Calculated properties

1. Sr4Mg3Al [P4/mmm], neutral Mg-on-Sr antisite (8-fold site), 32-atom cell: BEEF-vdW electronic DOS in a window of about ±0.4 eV centered on the Fermi energy 0.809 states/eV per atom
2. CdZn2STe2 [Imm2]: PBEsol+U CBM effective mass 0.09 m_0